[B2GP-PLYP-D3(BJ)//ωB97X-D3(BJ)] gas-phase dissociative ionization e⁻ + GaMe(SMe) → Ga(SMe)⁺ + CH3 + 2 e⁻ (remark: not checked against measurements): thermochemical threshold energy at 0 K = 9.39 eV
[HSE06] Al2O3 on InGaZnO4 (both amorphous), O atom (bonded to 1 C at 1.39 Å, 1 Al at 1.99 Å and 1 Ga at 2.18 Å; bonded to the added C; 0.2 Å into the amorphous InGaZnO4 from the interface) at C on O's site with added H (charge +3; 0.3 Å into the amorphous InGaZnO4 from the interface) in a stack (remark: one small model of the interface; includes a wider rearrangement of the stack; atoms move off their sites; a lower structure may be missing): intrinsic-atomic-orbital (IAO) charge of O (ground state) = -0.57 e
[rev-vdW-DF2//r2SCAN+rVV10] amorphous SiO2 bearing 4.1 fluorine atoms per square nanometer, reaction RuO4 → RuO4* (with its Ru=O added across a bond of the surface's Si, which opens), 1.45 nm² supercell (remark: not checked against measurements; one patch of a glass that a learned potential made; the product is barely a minimum; the slab has a lower form): reaction energy (from the separated reactants to the adsorbed products) = 0.61 eV
[r2SCAN] amorphous In-Ga oxide (In:Ga = 1:2), Ga atom (bonded to 4 O; 3.20 Å from the defect) at interstitial H (charge -1; as H on metal; nearest metals Ga at 1.5 Å, In at 3.0 Å, In at 3.0 Å, Ga at 3.1 Å and Ga at 3.2 Å) (remark: not checked against measurements; a learned potential made the glass; usually not the lowest form at this charge; without the cell's charged background, about 0.2 eV higher per unit of positive charge; with the core hole its sign may differ): initial-state Ga 1s binding-energy shift (relative to its element's mean in the defect-free film) = 0.26 eV, initial-state Ga 1s binding-energy shift (relative to the same atom without the defect) = 0.01 eV
[PBEsol] titanium (Ti) (P63/mmc), under uniaxial tension along [0001], all other stress components relaxed (remark: in r2SCAN the structure is unstable, or nearly so, even before it's strained; sensitive to the electronic smearing): true tensile stress (at 27.5% tensile strain) = 21.0 GPa, true tensile stress (at 30% tensile strain) = 22.4 GPa, true tensile stress (at 32.5% tensile strain) = 23.5 GPa, true tensile stress (at 35% tensile strain) = 24.4 GPa, true tensile stress (at 37.5% tensile strain) = 25.1 GPa, true tensile stress (at 40% tensile strain) = 25.6 GPa
[PBE0-D3(BJ)] gaseous ZnCl(NHtBu): Zn-Cl distance (centre to ligand) = 2.076 Å, Zn-N distance (centre to ligand) = 1.796 Å, intrinsic atomic orbital charge on the central Zn = 1.33 e, Bader charge on the central Zn = 1.08 e
[rev-vdW-DF2 + harmonic transition-state theory] outward diffusion of O at the Ni-terminated δ-Ni2Si(100) surface, axes b < a < c, the most weakly bound atom of an adsorbed layer of 5.7 O atoms/nm² (3 per cell), with the others left on the surface, from its most stable site 2.15 to 4.3 Å deep to that up to 2.15 Å deep (remark: not checked against measurements; a whole plane shifted sideways, so it may depend on the slab's size): log10 of the rate constant in s⁻¹ (200 °C) = 0.3, log10 of the rate constant in s⁻¹ (300 °C) = 2.4, log10 of the rate constant in s⁻¹ (400 °C) = 3.9
[B3LYP-D4/C-PCM] Si–H bond cleavage in SiF3-H by HF2⁻ in aqueous solution, explicit solvation by 3 further H2O, 1 mol dm⁻³ etchant, by an associative mechanism (remark: this method missed its lab check; rough, as its top isn't a saddle): Gibbs energy rise at 25 °C (between the two points that set ωB97M-V's barrier) = 32.2 kJ/mol
[ωB97M-V//r2SCAN+rVV10] atomic F adsorbed on fluorinated anatase TiO2(001), with 4.7 terminal F per nm², 0.78 adsorbates per nm² (remark: not checked against measurements; distant slab atoms move, so it may depend on the cell's size; the real surface's reconstruction is left out): adsorption energy (negative if bound) = -1.78 eV, adsorption energy (against half a free F2 molecule) = -0.97 eV
[r2SCAN] low-density a-InGaZnO4 model with ρ = 4.75 g·cm⁻³, O atom (bonded to 1 In and 2 Ga at 1.84 to 2.42 Å), non-defective cell, melt-quench realization 1 (remark: such values missed their lab check; a learned potential made the glass): quadrupole coupling C_Q of ¹⁷O = 4.88 MHz, field-gradient asymmetry η = 0.59
[transition-state theory on r2SCAN+rVV10] bare TiN(100), reaction HfCl4 → HfCl3* + Cl* at a full inhibitor layer of aniline (bound by aniline → C6H6N* + ½ H2; 4.5 per nm²), less one molecule per cell,, 1.78 nm² cell, gas at 10 Pa (remark: not checked against measurements; from a constrained structure, not a true saddle; the top may be a constrained point on the way into the layer; with estimated vibrations): Arrhenius activation energy of the reaction from the adsorbed state (250 °C) = 0.55 eV, log10 of the prefactor of the reaction from the adsorbed state in s⁻¹ (250 °C) = 13.5, log10 of the rate constant of the reaction from the adsorbed state in s⁻¹ (250 °C) = 8.2, log10 of the reverse rate constant in s⁻¹ (250 °C) = -11.2, log10 of the reaction probability per collision (250 °C) = -2.7
[scalar-relativistic ωB97M-V] isolated neutral Sr–Ta diatomic system, CM-frame energies, classical scattering off the repulsive wall of the lowest electronic state found (remark: not checked against measurements): momentum-transfer cross section (at 100 eV) = 5.10 Å², momentum-transfer cross section (at 300 eV) = 3.25 Å², momentum-transfer cross section (at 1000 eV) = 1.83 Å², momentum-transfer cross section (at 3000 eV) = 1.01 Å²